Calculations on Ni7Si [P-6m2, No. 187] with PET-OMat-S (machine-learned potential) yield a lowest optical phonon at the zone centre (negative if imaginary) of 82.76 cm⁻¹.
With PBEsol, we obtain for SnSO3 [P2_1/m, No. 11] a lowest optical phonon at the zone centre (negative if imaginary) of 59.87 cm⁻¹, a mean electronic relative permittivity of 4.574 and a long-wavelength refractive index (mean over directions) of 2.139.
Calculations on Hf5Al [P-62m, No. 189] with PBEsol yield a lowest optical phonon at the zone centre (negative if imaginary) of 82.59 cm⁻¹.
With SevenNet-l3i5 (machine-learned potential), we obtain for ReFe4Co4Ni [P4mm, No. 99] (remark: doubtful: it relaxed to a cell whose proportions differ from the given one's by over 8%) a lowest optical phonon at the zone centre (negative if imaginary) of 24.97 cm⁻¹.
Calculations on TaRu2Al6 [Fmmm, No. 69] with PET-OMat-S (machine-learned potential) yield a lowest optical phonon at the zone centre (negative if imaginary) of -48.42 cm⁻¹.
With HSE06, we obtain for PdCuSn4 [P4/mmm] a lowest optical phonon at the zone centre (negative if imaginary) of 61.76 cm⁻¹.
With rVV10, we obtain for In4Te2SeS [R3m, No. 160] a lowest optical phonon at the zone centre (negative if imaginary) of 19.98 cm⁻¹.
Calculations on RuPb2 [P4/mmm, No. 123] with PBEsol yield a lowest optical phonon at the zone centre (negative if imaginary) of 54.38 cm⁻¹.
With rVV10, we obtain for C18H10S2 [P2_1/c, No. 14] a lowest optical phonon at the zone centre (negative if imaginary) of 51.12 cm⁻¹.
With MACE-MPA-0 (machine-learned potential), we obtain for YbMn2Pb2 [I4/mmm, No. 139] (remark: not the ground state) a lowest optical phonon at the zone centre (negative if imaginary) of 39.06 cm⁻¹.
Calculations on Nb3NiO8 [Cm, No. 8] with MACE-MPA-0 (machine-learned potential) yield a lowest optical phonon at the zone centre (negative if imaginary) of 24.90 cm⁻¹.
Calculations on carbon dioxide (CO2) [P4_2/mnm, No. 136] (1 GPa) with PBEsol+D3(BJ)-ATM yield a lowest optical phonon at the zone centre (negative if imaginary) of 105.8 cm⁻¹.
With SevenNet-0 (machine-learned potential), we obtain for RhAgF6 [R-3, No. 148] (remark: doubtful: it relaxed to a cell whose proportions differ from the given one's by over 8%) a lowest optical phonon at the zone centre (negative if imaginary) of 74.97 cm⁻¹.
With PBEsol, we obtain for GeCO4 [I-4] a lowest optical phonon at the zone centre (negative if imaginary) of 197.8 cm⁻¹, a mean electronic relative permittivity of 3.110, a long-wavelength refractive index (mean over directions) of 1.764 and a birefringence (extraordinary less ordinary index) of 0.009.
Calculations on Pb3HgS4 [P-43m] with PBEsol yield a lowest optical phonon at the zone centre (negative if imaginary) of -28.94 cm⁻¹.
Calculations on CeIrAl4Ga2 [P4/mmm] with PBEsol yield a lowest optical phonon at the zone centre (negative if imaginary) of 77.20 cm⁻¹.